First-principles data

[HSE06+D3(BJ)] B3AlP2As2 (Cm, monoclinic): calculated min. direct gap = 1.291 eV
[WC] Zr2CoNiIn (Cmmm, orthorhombic): N(E) within ~0.4 eV of EF = 0.711 states/eV per atom
[DFT-PBE] HfMoN2 (P-6m2): a-axis lattice constant = 2.958 angstrom, lattice parameter c = 5.827 angstrom, density ρ = 11.37 g cm⁻³, average nearest-neighbour interatomic distance = 2.209 angstrom, shortest interatomic distance d_min = 2.172 angstrom
[DFT-PBEsol] AlPb (C2/m): atomic volume = 23.8 Å3/atom
[MEAM (force field)] MnFeNi2 (I-4m2) (remark: not the ground state): atomic volume = 11.6 Å3/atom
[DFT-PBE] HfZrTi2Si8 (Cm): a-axis lattice constant = 7.234 angstrom, unit-cell edge length b = 7.244 angstrom, lattice parameter c = 7.323 angstrom
[DFT (LDA)] ordered Al0.5Ga0.5As (Cm, monoclinic), neutral As vacancy (site 4 of 4), cell size N_atoms = 36 (remark: doubtful): M_tot per cell = 0.460 Bohr magnetons, maximum spin magnetic moment on a single atom = 0.048 Bohr magnetons
[DFT-PBE] Al2HfO5 (Cmcm, orthorhombic): directional harmonic mean hole mass ⟨1/mh*⟩⁻¹ = 1.092 m0
[PBE+D3(BJ)] In4Al3GaS4Se4 (Pm): electron band mass = 0.17 m0
[DFT-PBEsol] monoclinic sodium nickel dioxide(100) slab, 7.5 Å slab: N(E) within ~0.2 eV of EF = 0.371 states/eV per atom
[DFT-PBEsol] potassium orthotungstate (P-1, triclinic): a-axis lattice constant = 6.108 angstrom, unit-cell edge length b = 6.885 angstrom, lattice parameter c = 7.530 angstrom
[PW91] NaBiTi2O6 (R3), Nb substituting for Ti (6-fold site), 12.5% Nb (remark: doubtful): M_tot per cell = 0.019 Bohr magnetons, maximum spin magnetic moment on a single atom = 0.005 Bohr magnetons